Calculated properties

When YScGaN3 (I4mm) (on the lattice of YScInN3) is calculated with GGA-PBE, the mean nearest-neighbor separation is 2.162 Å and the average nearest-neighbor distance at the 6-coordinate Ga site is 2.381 Å.
When CuCo2 (P-3m1) is calculated with PET-OMat-S (machine-learned potential), the volume is 11.2 Å³ per atom.
When CsRbLi4Cl6 (C2/m, monoclinic) is calculated with GGA-PBE, the unit cell dimension a is 6.902 Å, the lattice parameter b is 12.58 Å, the length of lattice vector c is 6.899 Å, the calculated density is 2.589 g/cm3, the mean nearest-neighbor separation is 2.584 Å and the ∠(a, c) of the conventional cell is 100.7 deg.
When sulvanite-type Cu3TaS4 is calculated with PET-OMat-S (machine-learned potential), the E_f is -0.63 eV/atom.
We ran MACE-MPA-0 (machine-learned potential) on ordered Na0.5Li0.5NbO3 (R3, rhombohedral) (under biaxial strain of -0.75% in the (11-20) plane) and found that its volume is 11.9 Å³ per atom.
When Rb4PtPdF12 (R-3m, rhombohedral) is calculated with rev-vdW-DF2, the computed E_gap is 1.58 eV.
We ran SevenNet-0 (machine-learned potential) on MgCdZrGeO6 (R3) and found that its E_f is -2.24 eV/atom.
We ran GGA-PBE on Pd5PbGa (R3m, rhombohedral) and found that its E_f is -0.29 eV/atom.